HSE12s predicts that the (010) face of PdNbSi [Pnma, orthorhombic] (9.4 Å film) (remark: doubtful: it includes the strain energy of another functional's geometry) has a surface formation energy of 2.5 J m⁻².